Computed values

HSE06 run on near-interface O interstitial in the m-HfO₂(001)/a-SiO₂ stack, m-HfO₂ side, d = 0.1 Å from interface 1, q = +2: bonded to 1 O, q = -2: bonded to 2 Si (remark: one site in one model; includes a wider rearrangement of the stack; not converged with the cell's size; its depth differs with its charge; this method missed its lab check; includes rebonding) finished: VBM-referenced vertical level of monoclinic HfO₂, charge -1 to -2 = 4.63 eV, lattice relaxation energy following the vertical -1 → -2 transition = 2.59 eV, VBM-referenced vertical level of monoclinic HfO₂, charge -2 to -1 = 0.37 eV, lattice relaxation energy following the vertical -2 → -1 transition = 1.67 eV, configuration-coordinate difference ΔQ between the -1 and -2 charge states = 14.1 amu^½ Å